Computed values

Task: estimate the HSE result for Ti₂MnO₆ (No. 58).
Answer: computed electronic band gap 2.6 eV